First-principles data

rVV10 predicts that NiPtSe₄ (space group P2/m) has a cell volume per atom of 20.4 Å^3/atom.
LDA gives BaCaAu2Ag2 (space group P-3m1) (at 2 GPa) a density of electronic states g(E) within roughly 0.2 eV on either side of the Fermi level of 0.302 states/eV per atom.